Ir$_2$TiZrCa (I$\bar{4}$m2, no. 119); DFT (r2SCAN); lightness in the CIE L*a*b* color space: 72; CIE 1976 a* coordinate: -1; CIELAB b*: 1; CIE 1976 a,b chroma: 1